rhombohedral Bi2Se3 (R-3m), Ba on Bi's site
functional: r2SCAN+rVV10
Bader charge of the Ba atom (defect charge -1): 1.40 e